Calculated properties

Crystal, Symmetry, Case, Functional, Remark, Result
In3SeCl7, P3m1, -, HSE06 hybrid DFT, -, computed bandgap in the monolayer limit 4.07 eV
CdZn4S5, P3m1, "S_{i} defect, in the growth limit that most favours this defect", r2SCAN with HSE06 band edges, further charges may be stable, defect formation energy of the +2 charge state for E_F at the valence band edge 1.76 eV; defect formation energy of the 0 charge state for E_F at the valence band edge 1.76 eV; defect formation energy of the -1 charge state for E_F at the valence band edge 4.33 eV; defect formation energy of the -2 charge state for E_F at the valence band edge 6.42 eV
GeSiS3, P21/c, -, r2SCAN+rVV10, -, exfoliation energy per unit area 17.0 meV/Å²; E_exf 59 meV/atom; monolayer E_vac − E_VBM 6.11 eV; E_vac − E_CBM (monolayer) 3.31 eV
ZnGa2O4, Imma, Ce_{Zn} defect, r2SCAN with HSE06 band edges, further charges may be stable, N_unpaired (q = +2) 0.00; N_unpaired (q = +1) 1
B6P, R-3m, "(01-12) slab, B termination above 2 B", r2SCAN meta-GGA, -, height of occupied surface states above the valence-band maximum (VBM) 0.45 eV; half the trace of the surface stress tensor (tensile positive) -0.8 N/m
LaMg2NbN4, Pmn21, "(010) surface, ending in Mg2N2 over N", r2SCAN meta-GGA, -, height of occupied surface states above the valence-band maximum (VBM) 0.41 eV; empty surface state depth below E_C 0.17 eV; half the trace of the surface stress tensor (tensile positive) -0.5 N/m
LuNiSn4, Cmmm, "(130) slab, Sn termination above Sn and Sn", r2SCAN meta-GGA, -, vacuum work function 4.40 eV
Y4Ga2O9, P21/c, "H_{i} defect, in the growth limit that most favours this defect", r2SCAN with HSE06 band edges, -, defect formation energy of the +1 charge state for E_F at the valence band edge -2.16 eV; defect formation energy of the 0 charge state for E_F at the valence band edge 2.23 eV; defect formation energy of the -1 charge state for E_F at the valence band edge 4.74 eV
Na2Ir(OH)6, P-1, -, r2SCAN+rVV10, -, volume 8.9 Å³/atom
AgInTeSe, Cc, Te vacancy, r2SCAN+rVV10 with HSE06 band edges, -, transition level (2+/0) above E_v 0.09 eV; transition level (2+/0) below E_c 0.83 eV
HgGa4As4Se, R3m, "Hg vacancy, in the growth that favours it most", r2SCAN+rVV10 with HSE06 band edges, -, defect formation energy of the 0 charge state for E_F at the valence band edge 1.74 eV; defect formation energy of the -1 charge state for E_F at the valence band edge 1.76 eV; defect formation energy of the -2 charge state for E_F at the valence band edge 1.86 eV
HfO2, Pca21, Al_{Hf}–La_{Hf} center, HSE06 hybrid DFT, the host may rearrange around Al_Hf–La_Hf(0), transition level (0/2-) above E_v 1.59 eV; transition level (0/2-) below E_c 4.50 eV